Simulation summary

N2H4* → NH2NH* + H* step on the (0001) facet of Ru precovered with 1.3 DMBD per nm², 1.59 nm² cell, dmbd: 2,3-dimethylbutadiene | rev-vdW-DF2 (remark: this method missed its lab check on clean surfaces' barriers; any barrier to entering the layer is left out) | transition-state level on the energy profile, with the gas-phase reactant as zero: -0.62 eV